Relaxed structures from a DFT study of these cases:
- tris(dimethylamino)silane adsorbed on a full inhibitor layer of butanethiol (bound by BuSH → C4H9S* + ½ H2; 6.1 per nm²) on bare W(110)
- the reaction SiH(NMe2)3 → Si(NMe2)3* + H* (SiH(NMe2)3 = tris(dimethylamino)silane) at a full inhibitor layer of butanethiol (bound by BuSH → C4H9S* + ½ H2; 6.1 per nm²) on bare W(110)
- the reaction SiH(NMe2)3 → SiH(NMe2)2* + NMe2* (SiH(NMe2)3 = tris(dimethylamino)silane) at a full inhibitor layer of butanethiol (bound by BuSH → C4H9S* + ½ H2; 6.1 per nm²) on bare W(110)
- the reaction [C4H9S]* + SiH(NMe2)3 → NMe2* + [C4H9S]SiH(NMe2)2 (SiH(NMe2)3 = tris(dimethylamino)silane) at a full inhibitor layer of butanethiol (bound by BuSH → C4H9S* + ½ H2; 6.1 per nm²) on bare W(110)
- tris(dimethylamino)silane adsorbed on a full inhibitor layer of butanethiol (bound by BuSH → C4H9S* + ½ H2; 6.1 per nm²), less one molecule per cell, on bare W(110)
- the reaction SiH(NMe2)3 → Si(NMe2)3* + H* (SiH(NMe2)3 = tris(dimethylamino)silane) at a full inhibitor layer of butanethiol (bound by BuSH → C4H9S* + ½ H2; 6.1 per nm²), less one molecule per cell, on bare W(110)
- the reaction [C4H9S]* + SiH(NMe2)3 → NMe2* + [C4H9S]SiH(NMe2)2 (SiH(NMe2)3 = tris(dimethylamino)silane) at a full inhibitor layer of butanethiol (bound by BuSH → C4H9S* + ½ H2; 6.1 per nm²), less one molecule per cell, on bare W(110)
- the reaction SiH(NMe2)3 → SiH(NMe2)2* + NMe2* (SiH(NMe2)3 = tris(dimethylamino)silane) at a full inhibitor layer of butanethiol (bound by BuSH → C4H9S* + ½ H2; 6.1 per nm²), less one molecule per cell, on bare W(110)

They can include metastable forms and reference structures, such as a clean host or a free molecule. Learned potentials proposed many of the starting structures, and made any amorphous part.

A slab (C42H100N3S9SiW84), relaxed in r2SCAN+rVV10 with the first 42 atoms held:
239
Lattice="12.9382 0 0 -5.9863 11.47 0 0 0 32.5" pbc="T T F"
W 3.862 0.273 6
W 11.586 0.819 6
W 6.373 1.365 6
W 1.159 1.912 6
W 8.883 2.458 6
W 3.669 3.004 6
W -1.545 3.55 6
W 6.179 4.096 6
W 0.965 4.643 6
W 8.69 5.189 6
W 3.476 5.735 6
W -1.738 6.281 6
W 5.986 6.827 6
W 0.772 7.374 6
W 8.497 7.92 6
W 3.283 8.466 6
W -1.931 9.012 6
W 5.793 9.558 6
W 0.579 10.104 6
W -4.635 10.651 6
W 3.09 11.197 6
W 0 0 8.235
W 7.724 0.546 8.235
W 2.51 1.092 8.235
W 10.235 1.639 8.235
W 5.021 2.185 8.235
W -0.193 2.731 8.235
W 7.531 3.277 8.235
W 2.317 3.823 8.235
W 10.042 4.37 8.235
W 4.828 4.916 8.235
W -0.386 5.462 8.235
W 7.338 6.008 8.235
W 2.124 6.554 8.235
W -3.09 7.101 8.235
W 4.635 7.647 8.235
W -0.579 8.193 8.235
W 7.145 8.739 8.235
W 1.931 9.285 8.235
W -3.283 9.832 8.235
W 4.441 10.378 8.235
W -0.772 10.924 8.235
W 3.857 0.275 10.449
W 8.878 2.466 10.449
W 3.683 2.997 10.444
W -4.624 10.651 10.446
W 11.589 0.819 10.485
W 6.383 1.353 10.453
W 1.164 1.913 10.494
W -1.545 3.557 10.5
W 6.17 4.102 10.458
W 0.971 4.639 10.493
W 8.692 5.186 10.458
W 3.471 5.739 10.504
W -1.75 6.287 10.453
W 5.988 6.83 10.476
W 0.752 7.361 10.483
W 8.489 7.92 10.455
W 3.276 8.449 10.472
W -1.925 9.011 10.452
W 5.792 9.561 10.495
W 0.577 10.098 10.465
W 3.103 11.205 10.49
W 7.712 0.549 12.619
W 2.517 1.1 12.623
W 5.018 2.167 12.638
W -0.204 2.711 12.614
W 7.523 3.265 12.628
W 10.038 4.368 12.629
W 4.851 4.898 12.624
W -3.099 7.097 12.625
W -0.592 8.204 12.635
W 7.159 8.745 12.611
W -3.279 9.823 12.632
W 4.391 10.289 12.628
W -0.79 10.925 12.641
W 2.348 3.784 12.741
W 7.339 5.995 12.657
W 2.117 6.604 12.676
W 1.887 9.288 12.664
W 10.199 1.637 12.768
W -0.429 5.479 12.78
W 4.636 7.61 12.802
W -5.963 11.436 12.756
S 11.248 0.232 14.434
S 9.057 3.058 14.518
S 0.671 4.11 14.458
S -1.564 6.885 14.52
S 6.573 7.362 14.532
S 0.791 10.626 14.481
S -4.133 11.104 14.523
S 4.25 3.436 14.558
S 3.328 6.801 14.756
H 3.732 0.556 15.722
H 6.869 1.219 15.739
H 6.264 3.998 15.749
H 2.468 8.894 15.691
H 9.093 5.089 15.82
H 8.445 8.221 15.791
H -1.402 8.921 15.805
H 8.356 0.263 15.94
C 7.263 0.22 15.951
C 2.667 0.513 15.97
H 2.275 1.534 15.974
C 9.548 4.11 15.996
C 5.209 4.151 15.998
H 10.635 4.221 15.95
H 4.994 5.222 15.999
C -1.038 7.909 16.003
H 0.057 7.926 15.993
C 3.214 8.164 16.01
C 7.371 8.198 15.996
H 4.193 8.653 15.98
H 6.999 9.227 15.991
C 11.671 0.848 16.137
H -0.178 0.926 16.126
H 11.251 1.854 16.165
C 1.04 4.694 16.196
H 2.126 4.801 16.209
H 0.596 5.689 16.24
H 0.97 2.797 17.212
H 7.982 3.348 17.245
H -0.546 3.679 17.249
H 7.451 6.455 17.249
H -2.709 7.295 17.195
H -3.171 10.234 17.205
H 5.602 10.45 17.201
H -0.365 11.071 17.187
C 0.731 11.1 17.235
H 4.1 11.35 17.227
H 5.113 2.439 17.296
H 9.466 2.434 17.343
H 3.691 3.456 17.347
C 4.787 3.486 17.292
C 9.072 3.456 17.279
C 0.542 3.801 17.311
C -1.615 7.316 17.273
H 5.931 7.318 17.323
C 7.017 7.463 17.274
H 1.055 10.056 17.327
C -3.605 11.24 17.26
C 5.189 11.461 17.28
H -1.305 6.268 17.367
C 2.935 7.58 17.387
H -4.687 11.09 17.368
H 3.455 6.617 17.484
H 1.867 7.351 17.493
H 3.998 0.613 18.41
H 6.791 1.438 18.405
H 4.46 8.678 18.415
H -1.498 9.128 18.434
H 2.903 9.468 18.434
C 7.162 0.409 18.47
C 2.911 0.501 18.491
H 8.256 0.492 18.466
H 2.512 1.522 18.5
C 5.321 4.212 18.523
C 9.476 4.234 18.528
H 6.411 4.296 18.458
H 10.565 4.36 18.539
H 4.947 5.242 18.517
H 9.065 5.249 18.472
C -1.205 8.076 18.531
C 7.487 8.205 18.52
H 8.569 8.366 18.461
C 3.386 8.489 18.524
H 7.043 9.207 18.527
C 11.578 0.626 18.61
H -0.27 0.726 18.637
H 11.19 1.65 18.641
H -0.111 8.079 18.615
C 0.917 4.388 18.674
H 2.004 4.534 18.714
H 0.482 5.391 18.769
H -2.907 7.474 19.738
H 0.913 2.525 19.795
H -0.617 3.396 19.85
H 7.939 3.425 19.834
C 0.47 3.523 19.846
C 4.925 3.528 19.825
C 9.024 3.557 19.816
H 7.58 6.481 19.84
C -1.816 7.47 19.787
C 7.134 7.48 19.812
H -3.013 10.258 19.828
H -0.37 11.156 19.817
C 0.72 11.235 19.772
C -3.428 11.269 19.797
C 5.116 11.334 19.84
H 5.325 2.512 19.878
H 9.473 2.565 19.919
H 3.837 3.453 19.908
H -1.498 6.432 19.907
H 6.051 7.356 19.906
C 3.101 7.89 19.893
H 1.125 10.224 19.865
H 5.528 10.322 19.868
H -4.512 11.179 19.914
H 4.026 11.243 19.855
H 3.563 6.901 19.985
H 2.028 7.755 20.053
H 7.037 0.338 20.643
H 2.943 0.346 20.661
H 5.289 4.078 20.697
H 9.302 4.143 20.695
H -1.517 8.006 20.691
H 7.486 8.027 20.69
H 3.483 8.515 20.703
H 11.408 0.374 20.757
H 0.756 3.971 20.8
H 0.597 6.396 21.249
H -1.52 4.946 21.803
H 0.461 8.93 21.867
H 3.131 5.454 22.001
H 2.837 3.713 22.143
H -2.835 5.994 22.357
H 2 9.605 22.414
C 2.824 4.665 22.692
C -1.946 5.436 22.682
Si 0.652 6.346 22.736
C 1.113 9.044 22.736
N 1.512 4.949 23.23
N -0.969 6.31 23.29
N 1.475 7.749 23.267
H -2.282 4.647 23.371
H 3.584 4.599 23.484
H 0.58 9.661 23.476
H 0.914 2.95 23.552
C 0.994 3.908 24.087
H 3.339 8.289 24.081
H -2.332 7.599 24.244
C 2.397 7.808 24.377
H 0.003 4.18 24.451
C -1.444 6.993 24.47
H 2.621 6.801 24.729
H -0.669 7.658 24.854
H 1.644 3.743 24.958
H 1.988 8.383 25.221
H -1.721 6.293 25.272

A slab (C42H100N3S9SiW84), relaxed in r2SCAN+rVV10 with the first 42 atoms held:
239
Lattice="12.9382 0 0 -5.9863 11.47 0 0 0 32.5" pbc="T T F"
W 3.862 0.273 6
W 11.586 0.819 6
W 6.373 1.365 6
W 1.159 1.912 6
W 8.883 2.458 6
W 3.669 3.004 6
W -1.545 3.55 6
W 6.179 4.096 6
W 0.965 4.643 6
W 8.69 5.189 6
W 3.476 5.735 6
W -1.738 6.281 6
W 5.986 6.827 6
W 0.772 7.374 6
W 8.497 7.92 6
W 3.283 8.466 6
W -1.931 9.012 6
W 5.793 9.558 6
W 0.579 10.104 6
W -4.635 10.651 6
W 3.09 11.197 6
W 0 0 8.235
W 7.724 0.546 8.235
W 2.51 1.092 8.235
W 10.235 1.639 8.235
W 5.021 2.185 8.235
W -0.193 2.731 8.235
W 7.531 3.277 8.235
W 2.317 3.823 8.235
W 10.042 4.37 8.235
W 4.828 4.916 8.235
W -0.386 5.462 8.235
W 7.338 6.008 8.235
W 2.124 6.554 8.235
W -3.09 7.101 8.235
W 4.635 7.647 8.235
W -0.579 8.193 8.235
W 7.145 8.739 8.235
W 1.931 9.285 8.235
W -3.283 9.832 8.235
W 4.441 10.378 8.235
W -0.772 10.924 8.235
W 3.858 0.275 10.449
W 8.878 2.466 10.449
W 3.684 2.997 10.444
W -4.624 10.651 10.446
W 11.589 0.82 10.485
W 6.382 1.353 10.452
W 1.164 1.913 10.495
W -1.544 3.557 10.5
W 6.171 4.102 10.458
W 0.972 4.638 10.493
W 8.692 5.186 10.457
W 3.471 5.738 10.505
W -1.75 6.287 10.453
W 5.988 6.83 10.477
W 0.751 7.361 10.484
W 8.488 7.92 10.455
W 3.275 8.449 10.474
W -1.925 9.01 10.452
W 5.792 9.562 10.496
W 0.577 10.098 10.465
W 3.104 11.205 10.49
W 7.714 0.551 12.618
W 2.518 1.1 12.622
W 5.02 2.166 12.638
W -0.201 2.713 12.614
W 7.522 3.265 12.628
W 10.039 4.37 12.627
W 4.851 4.898 12.624
W -3.1 7.097 12.624
W -0.593 8.203 12.635
W 7.157 8.743 12.614
W -3.279 9.822 12.632
W 4.391 10.291 12.629
W -0.79 10.925 12.642
W 2.349 3.78 12.743
W 7.339 5.995 12.658
W 2.116 6.604 12.676
W 1.886 9.289 12.664
W 10.195 1.637 12.768
W -0.43 5.479 12.782
W 4.636 7.611 12.8
W -5.962 11.433 12.757
S 11.25 0.241 14.433
S 9.056 3.064 14.52
S 0.675 4.116 14.46
S -1.57 6.878 14.521
S 6.58 7.358 14.539
S 0.796 10.633 14.48
S -4.137 11.102 14.519
S 4.245 3.435 14.555
S 3.329 6.807 14.756
H 3.712 0.566 15.731
H 6.91 1.233 15.73
H 6.244 4.043 15.749
H 2.468 8.901 15.685
H 9.103 5.107 15.805
H 8.469 8.17 15.801
H -1.399 8.921 15.797
C 7.279 0.226 15.948
H 8.372 0.242 15.946
H 10.638 4.228 15.948
C 2.646 0.511 15.973
H 2.245 1.529 15.979
C 5.185 4.15 16.007
C 9.549 4.125 15.991
H 4.929 5.211 16.033
C -1.027 7.911 15.992
H 0.067 7.933 15.966
C 3.216 8.173 16.005
C 7.394 8.173 16.006
H 4.194 8.664 15.971
H 7.048 9.21 16.004
C 11.669 0.859 16.135
H -0.183 0.966 16.118
H 11.222 1.853 16.173
C 1.061 4.689 16.199
H 2.149 4.776 16.21
H 0.636 5.692 16.246
H 0.958 2.792 17.208
H -0.542 3.698 17.246
H -2.675 7.295 17.216
H -3.176 10.23 17.202
H 5.659 10.455 17.192
H -0.374 11.141 17.181
C 0.722 11.124 17.23
H 4.132 11.313 17.227
H 5.175 2.409 17.27
H 9.439 2.46 17.35
H 3.703 3.352 17.341
C 4.796 3.438 17.287
H 7.974 3.406 17.255
C 9.066 3.49 17.281
C 0.547 3.802 17.31
H 7.426 6.422 17.25
C -1.579 7.32 17.273
H 5.931 7.328 17.331
C 7.021 7.442 17.281
H 1.001 10.067 17.316
C -3.625 11.23 17.259
C 5.216 11.454 17.277
H -1.263 6.273 17.364
C 2.938 7.602 17.387
H -4.705 11.065 17.358
H 3.476 6.652 17.506
H 1.874 7.354 17.487
H 3.956 0.636 18.412
H 6.874 1.454 18.403
H 4.435 8.734 18.418
H -1.455 9.134 18.43
H 2.876 9.518 18.373
C 7.185 0.406 18.469
H 8.282 0.427 18.474
C 2.873 0.494 18.494
H 2.447 1.504 18.511
C 5.293 4.164 18.535
H 6.376 4.315 18.468
C 9.499 4.27 18.519
H 10.59 4.376 18.513
H 9.106 5.292 18.46
C -1.146 8.087 18.52
C 7.513 8.163 18.532
H 8.599 8.289 18.476
C 3.36 8.545 18.507
H 7.102 9.179 18.541
C 11.592 0.625 18.608
H -0.258 0.75 18.635
H 11.18 1.64 18.641
H 4.857 5.17 18.555
H -0.051 8.104 18.57
C 0.928 4.373 18.679
H 2.019 4.484 18.73
H 0.525 5.389 18.772
H 5.414 2.438 19.85
H 0.857 2.509 19.794
H -0.652 3.419 19.823
C 4.946 3.425 19.82
C 0.438 3.518 19.84
C 9.056 3.615 19.821
H 7.549 6.433 19.846
C 7.132 7.444 19.819
H -2.801 7.484 19.794
C -1.708 7.477 19.797
H -3.008 10.242 19.815
C -3.445 11.244 19.795
H -0.398 11.246 19.803
C 0.695 11.256 19.765
C 5.148 11.321 19.837
H 9.469 2.606 19.915
H 3.866 3.273 19.903
H 7.968 3.525 19.871
H -1.388 6.438 19.902
H 6.046 7.351 19.907
C 3.043 7.997 19.889
H 1.033 10.22 19.858
H 5.58 10.317 19.862
H -4.526 11.129 19.916
H 4.061 11.208 19.854
H 3.511 7.019 20.042
H 1.967 7.86 20.025
H 7.04 0.334 20.64
H 2.918 0.322 20.662
H 5.274 3.978 20.704
H 9.383 4.193 20.689
H -1.37 8.012 20.688
H 7.494 7.979 20.701
H 3.396 8.663 20.681
H 11.431 0.365 20.754
H 0.716 3.953 20.801
H 0.765 6.32 21.257
H 2.838 5.007 21.442
H -1.342 5.061 21.902
H 1.699 9.77 22.237
H 2.861 3.506 22.379
H 0.073 9.099 22.438
C 2.878 4.601 22.456
H -2.65 6.102 22.488
Si 0.853 6.457 22.736
C -1.738 5.566 22.786
H 3.85 4.885 22.89
C 1.047 9.209 22.92
H 3.64 8.484 23.127
N 1.76 5.086 23.231
N 1.605 7.913 23.242
N -0.751 6.471 23.333
H -2.027 4.792 23.511
C 2.932 7.991 23.809
H 0.907 9.823 23.821
H 3.31 6.992 24.026
H -2.085 7.791 24.289
C -1.203 7.175 24.51
H 1.673 3.473 24.575
C 1.711 4.57 24.58
H 2.928 8.564 24.746
H -0.414 7.828 24.883
H 0.818 4.936 25.089
H 2.588 4.864 25.177
H -1.483 6.482 25.317

A slab (C38H91N3S8SiW84), relaxed in r2SCAN+rVV10 with the first 42 atoms held:
225
Lattice="12.9382 0 0 -5.9863 11.47 0 0 0 32.5" pbc="T T F"
W 3.862 0.273 6
W 11.586 0.819 6
W 6.373 1.365 6
W 1.159 1.912 6
W 8.883 2.458 6
W 3.669 3.004 6
W -1.545 3.55 6
W 6.179 4.096 6
W 0.965 4.643 6
W 8.69 5.189 6
W 3.476 5.735 6
W -1.738 6.281 6
W 5.986 6.827 6
W 0.772 7.374 6
W 8.497 7.92 6
W 3.283 8.466 6
W -1.931 9.012 6
W 5.793 9.558 6
W 0.579 10.104 6
W -4.635 10.651 6
W 3.09 11.197 6
W 0 0 8.235
W 7.724 0.546 8.235
W 2.51 1.092 8.235
W 10.235 1.639 8.235
W 5.021 2.185 8.235
W -0.193 2.731 8.235
W 7.531 3.277 8.235
W 2.317 3.823 8.235
W 10.042 4.37 8.235
W 4.828 4.916 8.235
W -0.386 5.462 8.235
W 7.338 6.008 8.235
W 2.124 6.554 8.235
W -3.09 7.101 8.235
W 4.635 7.647 8.235
W -0.579 8.193 8.235
W 7.145 8.739 8.235
W 1.931 9.285 8.235
W -3.283 9.832 8.235
W 4.441 10.378 8.235
W -0.772 10.924 8.235
W 3.857 0.274 10.454
W 11.584 0.814 10.486
W 6.377 1.356 10.457
W 1.166 1.913 10.489
W 8.883 2.463 10.465
W 3.682 3.002 10.456
W -1.547 3.558 10.489
W 6.17 4.101 10.459
W 0.958 4.63 10.482
W 8.693 5.185 10.454
W 3.466 5.728 10.496
W -1.745 6.292 10.456
W 5.982 6.825 10.465
W 0.771 7.361 10.496
W 8.487 7.92 10.458
W 3.279 8.46 10.453
W -1.923 9.006 10.46
W 5.799 9.566 10.485
W 0.579 10.1 10.465
W -4.629 10.654 10.466
W 3.094 11.206 10.486
W 7.711 0.554 12.617
W 2.513 1.083 12.624
W 5.017 2.169 12.642
W -0.227 2.676 12.607
W 7.511 3.269 12.643
W 10.032 4.368 12.621
W 4.825 4.927 12.648
W 7.337 5.994 12.645
W 2.165 6.621 12.617
W -3.102 7.09 12.642
W -0.568 8.196 12.648
W 7.158 8.731 12.617
W -3.282 9.812 12.644
W 4.417 10.338 12.624
W -0.785 10.916 12.644
W 4.633 7.626 12.685
W 1.914 9.274 12.685
W 10.208 1.627 12.772
W 2.34 3.802 12.766
W -0.415 5.472 12.767
W 6.954 11.442 12.77
S 0.586 4.014 14.408
S 11.177 0.14 14.528
S 9.054 3.136 14.541
S 4.128 3.444 14.527
S -1.558 6.896 14.526
S 6.383 7.264 14.489
S 0.783 10.655 14.49
S -4.103 11.119 14.549
H 6.624 1.25 15.715
H 8.282 8.113 15.7
H 4.561 8.93 15.678
H 3.088 9.829 15.708
H 3.825 0.389 15.775
H 5.922 4.478 15.768
H 8.867 5.215 15.751
H -1.477 8.965 15.768
C 7.164 0.324 15.936
H 8.235 0.534 15.893
C 7.214 8.126 15.941
H 6.874 9.164 15.932
C 2.756 0.457 16
H 2.472 1.513 15.998
C 9.4 4.288 15.981
C 4.854 4.376 15.986
H 10.472 4.497 15.972
H 4.397 5.368 15.965
C -1.069 7.973 15.985
H 0.022 8.031 15.965
C 0.64 4.086 16.253
C 4.022 9.684 16.26
C 4.808 10.973 16.266
H 0.375 1.972 16.539
H 1.701 4.12 16.508
H 0.181 5.042 16.518
H -1.114 2.883 16.555
H 5.788 10.874 16.743
H 10.262 0.327 16.75
C -0.071 2.91 16.89
H 3.452 7.086 16.961
H 1.969 8.017 16.991
H 5.057 2.644 17.24
H 7.859 3.478 17.234
H 7.31 6.405 17.216
H -2.697 7.328 17.227
C 6.885 7.415 17.237
H -3.305 10.173 17.233
C 0.761 11.157 17.246
H 9.387 2.631 17.344
C 4.587 3.635 17.28
C 8.945 3.634 17.269
H 5.8 7.281 17.316
C -1.602 7.388 17.277
H 1.187 10.15 17.316
H -0.327 11.022 17.256
C -3.622 11.223 17.284
H 3.511 3.45 17.389
H -1.252 6.355 17.39
H -4.717 11.198 17.365
C 2.903 7.839 17.531
C 3.713 9.126 17.644
H 4.645 8.936 18.187
H 3.165 9.864 18.24
H 8.264 0.673 18.408
H 6.724 1.499 18.412
C -0.01 2.985 18.414
H 6.163 4.571 18.41
H 8.912 5.453 18.423
H 8.473 8.301 18.398
H -1.553 9.217 18.41
C 2.944 0.415 18.529
H 4.037 0.449 18.451
C 7.181 0.504 18.46
C 5.084 4.4 18.502
C 9.32 4.44 18.508
H 10.408 4.562 18.536
H 4.625 5.395 18.512
H 2.656 7.419 18.509
C -1.179 8.192 18.503
C 7.388 8.167 18.467
H -0.087 8.274 18.52
H 6.965 9.18 18.464
H 2.619 1.461 18.56
H 1.038 2.992 18.736
H -0.431 3.941 18.747
H -0.326 0.872 18.779
H 11.134 1.83 18.782
C -0.751 1.834 19.078
H 5.223 2.682 19.827
C 4.779 3.682 19.81
H 7.755 3.691 19.818
C 8.843 3.791 19.801
H 7.493 6.479 19.833
H 5.946 7.315 19.839
H -2.759 7.473 19.811
C 7.026 7.465 19.769
C -1.67 7.572 19.805
H -3.109 10.144 19.829
C -3.45 11.183 19.819
C 0.849 11.298 19.78
H 9.264 2.788 19.911
H 3.7 3.564 19.948
H -1.25 6.571 19.942
H 1.372 10.343 19.877
H 4.495 10.986 19.926
H -0.224 11.096 19.853
H -4.537 11.17 19.931
H -0.709 1.895 20.167
H 3.563 6.666 20.435
H 1.358 7.916 20.522
H 4.875 9.34 20.454
H 7.12 0.445 20.636
H 7.34 8.044 20.642
H 2.957 0.21 20.695
H 5.165 4.234 20.67
H 9.139 4.374 20.676
H -1.383 8.175 20.669
C 4.852 10.384 20.772
H 5.888 10.697 20.982
H 9.428 1.061 21.53
C 3.575 6.716 21.534
C 1.462 7.877 21.616
H 3.136 5.778 21.904
H 4.615 6.758 21.858
N 3.982 10.538 21.915
H 0.935 6.977 21.963
N 2.849 7.864 22.027
H 0.948 8.748 22.028
C 9.822 0.439 22.345
H 10.779 0.884 22.66
Si 3.53 9.189 22.874
H 9.128 0.502 23.185
H 6.112 10.229 23.299
N 4.907 8.562 23.687
H 7.005 8.742 23.655
H 2.455 9.729 23.755
C 6.113 9.329 23.913
H 5.662 6.684 24.282
H 3.9 6.843 24.334
C 4.837 7.372 24.509
H 6.215 9.634 24.965
H 4.897 7.614 25.58

A slab (C38H91N3S8SiW84), relaxed in r2SCAN+rVV10 with the first 42 atoms held:
225
Lattice="12.9382 0 0 -5.9863 11.47 0 0 0 32.5" pbc="T T F"
W 3.862 0.273 6
W 11.586 0.819 6
W 6.373 1.365 6
W 1.159 1.912 6
W 8.883 2.458 6
W 3.669 3.004 6
W -1.545 3.55 6
W 6.179 4.096 6
W 0.965 4.643 6
W 8.69 5.189 6
W 3.476 5.735 6
W -1.738 6.281 6
W 5.986 6.827 6
W 0.772 7.374 6
W 8.497 7.92 6
W 3.283 8.466 6
W -1.931 9.012 6
W 5.793 9.558 6
W 0.579 10.104 6
W -4.635 10.651 6
W 3.09 11.197 6
W 0 0 8.235
W 7.724 0.546 8.235
W 2.51 1.092 8.235
W 10.235 1.639 8.235
W 5.021 2.185 8.235
W -0.193 2.731 8.235
W 7.531 3.277 8.235
W 2.317 3.823 8.235
W 10.042 4.37 8.235
W 4.828 4.916 8.235
W -0.386 5.462 8.235
W 7.338 6.008 8.235
W 2.124 6.554 8.235
W -3.09 7.101 8.235
W 4.635 7.647 8.235
W -0.579 8.193 8.235
W 7.145 8.739 8.235
W 1.931 9.285 8.235
W -3.283 9.832 8.235
W 4.441 10.378 8.235
W -0.772 10.924 8.235
W 3.858 0.275 10.454
W 11.584 0.815 10.485
W 6.377 1.357 10.459
W 1.167 1.913 10.49
W 8.882 2.465 10.463
W 3.682 3.002 10.454
W -1.548 3.558 10.491
W 6.171 4.102 10.459
W 0.958 4.629 10.48
W 8.693 5.185 10.455
W 3.466 5.728 10.497
W -1.746 6.292 10.454
W 5.982 6.826 10.465
W 0.771 7.361 10.497
W 8.487 7.919 10.459
W 3.278 8.459 10.454
W -1.922 9.007 10.459
W 5.801 9.567 10.486
W 0.58 10.1 10.466
W -4.627 10.654 10.463
W 3.094 11.207 10.486
W 7.712 0.552 12.62
W 2.514 1.084 12.623
W 5.017 2.17 12.642
W -0.225 2.678 12.603
W 7.511 3.27 12.641
W 10.031 4.368 12.623
W 4.828 4.929 12.648
W 7.337 5.995 12.648
W 2.164 6.62 12.616
W -3.102 7.091 12.641
W -0.568 8.199 12.649
W 7.157 8.732 12.617
W -3.28 9.812 12.642
W 4.412 10.328 12.62
W -0.783 10.917 12.648
W 4.631 7.625 12.689
W 1.913 9.272 12.689
W 10.206 1.629 12.774
W 2.343 3.801 12.765
W -0.418 5.474 12.766
W 6.958 11.441 12.772
S 0.592 4.025 14.399
S 11.178 0.14 14.498
S 9.049 3.119 14.539
S 4.119 3.453 14.527
S -1.548 6.885 14.521
S 6.379 7.269 14.49
S 0.787 10.658 14.493
S -4.113 11.113 14.543
H 6.576 1.239 15.731
H 8.293 8.077 15.698
H 3.799 0.407 15.778
H 5.881 4.51 15.79
H 8.848 5.172 15.783
H -1.421 8.92 15.807
C 7.225 8.127 15.934
H 4.62 9.001 15.867
H 6.917 9.175 15.918
H 3.143 9.901 15.851
C 7.119 0.316 15.959
C 2.728 0.47 15.994
H 8.19 0.536 15.956
H 2.438 1.524 15.982
C 9.399 4.25 15.992
C 4.811 4.403 15.993
H 10.468 4.479 15.974
H 4.348 5.394 15.961
C -1.033 7.915 16.003
H 0.06 7.952 15.986
C 0.678 4.162 16.237
C 4.875 11.092 16.274
C 4.091 9.804 16.39
H 1.743 4.211 16.471
H 0.219 5.124 16.475
H 0.436 2.059 16.603
H -1.062 2.958 16.613
H 10.34 0.473 16.724
H 5.87 11.023 16.727
C -0.013 3.005 16.928
H 4.955 2.653 17.227
H 7.892 3.361 17.232
H 7.193 6.386 17.183
H -2.677 7.231 17.199
C 6.87 7.433 17.232
H -3.335 10.191 17.232
H -0.398 10.912 17.179
C 0.676 11.125 17.242
C 8.968 3.572 17.277
C 4.534 3.664 17.286
C -1.586 7.315 17.28
H 5.781 7.406 17.348
H 1.168 10.152 17.347
C -3.655 11.24 17.278
H 9.46 2.594 17.357
H 3.453 3.53 17.417
H -1.218 6.289 17.401
H 2.085 8.191 17.371
H -4.75 11.213 17.355
H 3.579 7.277 17.458
C 3.826 9.4 17.836
C 3.029 8.104 17.916
H 8.58 8.113 18.35
H 3.995 0.495 18.437
H 6.4 1.445 18.409
C 0.073 3.132 18.446
H 6.185 4.468 18.406
H 8.832 5.39 18.418
H -1.634 9.136 18.419
H 4.776 9.285 18.373
H 3.286 10.201 18.355
C 2.905 0.437 18.525
C 6.945 0.497 18.482
H 8.008 0.769 18.504
C 5.096 4.392 18.504
C 9.288 4.399 18.517
H 4.726 5.423 18.512
C -1.218 8.127 18.517
C 7.489 8.106 18.452
H 7.189 9.161 18.475
H 2.556 1.474 18.568
H 10.368 4.575 18.56
H -0.13 8.257 18.555
H 1.126 3.183 18.747
H -0.374 4.084 18.757
H -0.172 1.021 18.869
H 11.262 1.937 18.891
H 2.806 7.839 18.951
C -0.617 1.978 19.156
H 7.355 6.368 19.749
H -0.452 10.903 19.746
H 5.084 2.673 19.837
H 7.745 3.563 19.799
C 4.736 3.709 19.817
C 8.824 3.737 19.808
H -2.787 7.329 19.793
C 7.087 7.428 19.754
C -1.704 7.483 19.809
H -3.104 10.15 19.805
C -3.462 11.183 19.811
C 0.587 11.243 19.77
H 9.308 2.767 19.946
H 6.005 7.49 19.902
H 1.217 10.36 19.915
H -4.548 11.149 19.936
H 3.652 3.693 19.963
H -1.237 6.505 19.957
H 9.772 0.296 20.169
H -0.547 2.067 20.242
H 5.788 10.194 20.289
H 3.645 6.565 20.545
H 1.272 7.527 20.501
H 6.693 0.415 20.645
H 7.571 7.892 20.616
H 2.946 0.208 20.689
H 5.177 4.227 20.672
H 9.057 4.352 20.681
H -1.467 8.1 20.678
C 9.792 0.284 21.27
C 5.691 10.264 21.382
H 8.778 0.455 21.629
H 10.415 1.131 21.592
C 3.632 6.797 21.619
C 1.406 7.728 21.573
H 6.355 11.077 21.715
H 0.813 8.609 21.823
H 6.057 9.333 21.816
N 4.326 10.51 21.785
H 4.66 6.982 21.937
N 2.795 7.94 21.913
H 3.277 5.895 22.139
H 0.987 6.869 22.118
Si 3.379 9.375 22.661
H 2.137 10.132 22.981
N 4.378 8.853 23.956
H 5.485 10.629 24.041
H 3.316 7.071 24.262
C 5.353 9.707 24.604
C 4.105 7.658 24.729
H 6.327 9.206 24.682
H 5.001 7.027 24.812
H 5.038 9.971 25.624
H 3.786 7.907 25.751
